Simulation summary

Within LDA, SrCa3Au2Sb2 [P-4m2] is found to have an E_form of -0.97 eV atom⁻¹. hexagonal intermetallic TiRu3 [P6_3/mmc, hexagonal] was studied in MACE-MPA-0 (machine-learned potential) (remark: without LO-TO splitting), where its highest optical phonon frequency at Γ equals 180 cm^-1. Within optB88-vdW, orthorhombic strontium tantalum oxide Sr2Ta2O7 [Cmcm, orthorhombic] ([100], [001] shear strain component = +1.12%) is found to have a calculated energy gap of 2.96 eV. Measurements on unstrained Sr2Ta2O7 (Cmcm) find a band gap of 4.6 eV (powder). Within GGA-PBEsol, tetragonal intermetallic ZrNbZn6 [P4/mmm, tetragonal] (remark: without LO-TO splitting) is found to have a highest optical phonon frequency at Γ of 236 cm^-1. Within HSE, orthorhombic Rb2SnBrI3 [Immm, orthorhombic] is found to have a calculated energy gap of 1.28 eV. Within GGA-PBEsol, Ga6AsSb5 [P3m1] is found to have a lowest Γ-point phonon frequency excluding acoustic modes (imaginary reported as negative) of 29.66 cm^-1, a Tr(κ_L)/3 at room temperature of 18.17 W/(m·K), a lattice thermal conductivity κ_⊥ (normal to c) at room temperature of 19.44 W/(m·K) and a direction-averaged lattice contribution to the thermal conductivity at room temperature with every element isotopically pure of 18.50 W/(m·K). Within HSE, trigonal intermetallic SrLaPt2Zn2 [P-3m1, trigonal] (remark: without LO-TO splitting) is found to have a highest optical phonon frequency at Γ of 185 cm^-1. Within PET-OMat-S (machine-learned potential), Sc4In3N7 [R3m] (remark: without LO-TO splitting) is found to have a highest optical phonon frequency at Γ of 610 cm^-1. CuAl7 [Cmmm] was studied in r²SCAN, where its average volume per atom equals 15.3 Å³ per atom. HfAlC2 [P4/mmm] (+2.4% uniaxial strain along [001]) was studied in vdW-DF-cx, where its mean density of states in a window of roughly ±0.2 eV centred on E_F equals 0.610 states/eV per atom, its average Fermi velocity equals 4.312 10⁵ m/s, its E_strained − E_unstrained equals 5.698 meV per atom and its axial stress under uniaxial loading (tensile positive) equals 6.989 GPa. tetragonal lithium copper aluminum sulfide LiCuAl2S4 [I-4, tetragonal] was studied in r²SCAN, where its density equals 2.769 g/cc, its average nearest-neighbor distance ⟨d_NN⟩ equals 2.285 Å, its lattice parameter a equals 5.396 Å, its lattice parameter c equals 10.41 Å and its mean bond length between the S site and its 4 nearest neighbours equals 2.310 Å. CaIr2SiGe [I4mm] was studied in r²SCAN, where its mean density of states in a window of roughly ±0.2 eV centred on E_F equals 0.254 states/eV per atom. Within GGA-PBEsol, cubic niobium rhodium germanide NbRhGe [F-43m, cubic] (+0.5% uniaxial deformation along [110]) (remark: doubtful) is found to have an orientationally averaged electronic relative permittivity ε_r,∞ of 22.75 and a long-wavelength refractive index n_∞ averaged over polarisation directions of 4.770. Within SCAN, HfSn3S3Se5 [P3m1] (+1.5% uniaxial strain along [11-20]) is found to have a calculated smallest valence-to-conduction band gap at the same k-point of 1.132 eV. Within MS-PBEl, hexagonal intermetallic ZrAuCu [P-6m2, hexagonal] is found to have a mean density of states in a window of roughly ±0.2 eV centred on E_F of 0.582 states/eV per atom and an average Fermi velocity of 4.766 10⁵ m/s. MgCdS2 [R3m] (at 1.5 GPa) was studied in r²SCAN, where its lattice parameter a equals 4.048 Å, its lattice parameter c equals 19.81 Å, its density equals 3.559 g/cc, its average nearest-neighbor distance ⟨d_NN⟩ equals 2.451 Å, its shortest bond length from S to its first coordination sphere equals 2.422 Å and its distance from S to its farthest first-shell neighbor equals 2.527 Å.